Computed values

Ta₃Si₂Ge₄ [C2, #5]
functional: DFT (PBEsol)
mean atomic volume: 15 A^3/atom

Ga5P3As2 [R3m]
functional: MACE-MPA-0 (machine-learned potential)
remark: without LO-TO splitting
ω_max(Γ): 357 cm^-1

PdNiSi₂ [Pmn2₁, #31], (010) surface, 10.7 Å thick
functional: DFT (r2SCAN)
average DOS within approximately ±0.2 eV of the Fermi level: 0.296 states/eV per atom

Pt₃SSe₃Te₂ [P3m1, #156], neutral platinum vacancy (next to 6 Se), relative to the pure elements, supercell of 36 atoms
functional: MACE-MPA-0 (machine-learned potential)
remark: doubtful: it includes the strain energy of another functional's geometry
formation energy: 2.3 eV

Mg₈SnSi₂Ge [I4/mmm, #139]
functional: hybrid DFT (HSE06)
calculated band gap Eg: 0.4 eV

L10 CoNi, iron-for-nickel substitution, 25% Fe substitution
functional: DFT (PBEsol)
a: 2.439 Å
lattice parameter c: 3.518 Å
average bond length at the dopant site (12 nearest neighbors): 2.455 Å
volume change per atom: 0.961 %

WSeS [C2/m, #12], ultrathin sheet, 2-layer
functional: r2SCAN+D3(BJ)
IP: 5.3 eV

Li2TaNbO6 [R3], Pt substituting for Li (site 1 of 2), 1 in 8
functional: DFT (PBE)
a: 5.274 Å
lattice parameter c: 14.64 Å
average bond length at the dopant site (6 nearest neighbors): 2.302 Å
volume change per atom: 2.247 %